First-principles data

Calculations on tricarbonyl(trimethylenemethane)ruthenium adsorbed on a full inhibitor layer of ethanol (bound by EtOH + OH* → C2H5O* + H2O; 5.9 per nm²) on OH-terminated amorphous HfO$_{2}$ (6.7 OH nm⁻²) (1.19 nm² supercell) with r2SCAN+rVV10 (remark: not checked against measurements; one patch of a glass that a learned potential made) yield a molecular adsorption energy (negative if bound) of -0.58 eV.